rev-vdW-DF2 predicts that SiBrCl2 adspecies on the Si termination of NbSi2(10-12) has a shortest adsorbate-to-substrate Si–Nb bond distance of 2.59 Å, a shortest adsorbate-to-substrate Br–Nb bond distance of 2.97 Å, a longest Cl–Si bond in the adsorbed species of 2.11 Å and a Si–Br bond length in the adsorbate of 2.44 Å.